## rhombohedral CaIr2RhAl4 [R-3m, #166]
MGGAC results
N(E) within ~0.2 eV of EF: 0.127 states/eV per atom

## orthorhombic Fe5Ga3 [Cmmm, #65], neutral Fe_Ga (next to 10 Fe and 2 Ga), 32-atom simulation cell
r2SCAN results
N(E) within ~0.4 eV of EF: 0.515 states/eV per atom
DOS spin polarization near EF: -36.61 %
net spin magnetic moment per cell: 54.82 μ_B
largest single-site spin moment (m_max): 2.884 μ_B

## Rb2TcBr2I4 [C2/m], (001) surface, 18.9 Å film
r²SCAN+SOC results
N(E) within ~0.2 eV of EF: 1.189 states/eV per atom

## monoclinic Ba2PtZn2 [C2/m, #12], Pd_Pt, 1 out of 6
PBEsol results
substitutional energy: 0.44 eV

## α′-Ag3In [Pm-3m, #221]
PET-MAD-S 1.6 (machine-learned potential) results
ΔHf: -0.03 eV per atom

## (10-10)-oriented hexagonal CuAuO2 surface [P63/mmc, #194], film thickness 10.3 Å
optPBE-vdW results
remark: doubtful: it includes the strain energy of another functional's geometry
surface formation energy: 0.27 J m⁻²

## tetragonal LaRhPdGa2 [P4/nmm, #129], neutral V_Rh, relative to the pure elements, supercell of 30 atoms
rev-vdW-DF2 results
remark: doubtful: it includes the strain energy of another functional's geometry
E_f: 1.57 eV

## monoclinic TaMoAs4 [Cm, #8], Nb_Ta, 1 out of 6
r2SCAN results
substitutional energy: -0.31 eV

## Mn2Co21B6 [Fm-3m]
HSE06 results
N(E) within ~0.4 eV of EF: 0.314 states/eV per atom
DOS spin polarization near EF: -39.62 %
largest single-site spin moment (m_max): 3.937 μ_B

## Ca3Mg2Al7 [C2/m]
r2SCAN results
N(E) within ~0.4 eV of EF: 0.386 states/eV per atom

## cubic TiMnFe4 [F-43m, #216], Nb_Ti, 1 out of 4
AM05 results
remark: doubtful: it includes the strain energy of another functional's geometry
substitutional energy: 0.26 eV

## (100)-oriented orthorhombic Li2SrAsH surface [Cmcm, #63], film thickness 6.3 Å
SCAN results
calculated band gap Eg: 1.71 eV

## TaWMo, (100)-oriented slab, thickness of about 13 Å, with substitution of the outermost Mo by Ti
HSEsol+SOC results
N(E) within ~0.2 eV of EF: 0.606 states/eV per atom

## orthorhombic TaRhSi [Pnma, #62]
LDA results
remark: doubtful: it includes the strain energy of another functional's geometry
ΔHf: -0.87 eV per atom

## infinite-layer SrCuO2 [P4/mmm], La substituting for Sr, 1 in 8
HISS results
N(E) within ~0.4 eV of EF: 0.125 states/eV per atom

## NaTaN2 [I-42d]
PBEsol results
conduction-band effective mass: 0.72 m_e

## MgSb2F8, neutral V_F (site 3 of 3) in a sheet, relative to the pure elements, supercell of 33 atoms
r2SCAN results
E_f: 4.86 eV

## rhombohedral Ca2HgI4 [R-3m, #166]
r2SCAN results
remark: doubtful
harmonic average of the effective mass of holes over crystal directions: 4.973 m_e

## InAl5Sb6 [Pm], neutral Sb vacancy (site 6 of 6), 48-atom cell
HLE17 results
calculated largest Eg near the Fermi energy: 0.535 eV
calculated E_gap (HOMO-LUMO): 0.535 eV

## (11-20)-oriented trigonal Ga3AlPSb3 surface [P3m1, #156], film thickness 6.3 Å
r2SCAN results
surface formation energy: 0.54 J m⁻²

## orthorhombic Ba2Pd4ZnIn3 [C222, #21], neutral Pd_In (4-fold site), relative to the pure elements, supercell of 30 atoms
BEEF-vdW results
remark: doubtful: it includes the strain energy of another functional's geometry
E_f: 0.09 eV

## orthorhombic Ru6Al5P [Immm, #71]
r²SCAN+D3(BJ)-ATM results
remark: doubtful: it includes the strain energy of another functional's geometry
ΔHf: -0.73 eV per atom

## cubic YScAgIn [F-43m, #216], neutral V_Sc, relative to the pure elements, supercell of 32 atoms
PET-OMat-S (machine-learned potential) results
E_f: 1.57 eV

## Nb7Ir6 [R-3m], (10-11) surface, 4.5 Å film
v2-sregTM results
calculated band gap Eg: 0.00 eV